DFT results

zinc scandium rhodium oxide (ZnScRhO4) (Imma, No. 74) by r2SCAN + SOC (remark: The undoped crystal's own electrons and holes change the coefficient by 10 μV/K or more up to 10¹⁸ per cm³ at 900 K, and the second set's often at heavier doping and lower temperature too. Those values hang on the gap, and on giving electrons and holes the same relaxation time. r2SCAN usually makes a gap too narrow. HSE06 gives these bands a gap of 2.66 eV) -> Seebeck coefficient Sa of the undoped material at 600 K -428 μV K⁻¹, Seebeck coefficient Sa of the undoped material at 900 K -330 μV K⁻¹, Seebeck tensor component Sbb at 600 K without doping -834 μV K⁻¹, Seebeck tensor component Sbb at 900 K without doping -596 μV K⁻¹, intrinsic c-axis thermopower at 600 K -499 μV K⁻¹, intrinsic c-axis thermopower at 900 K -374 μV K⁻¹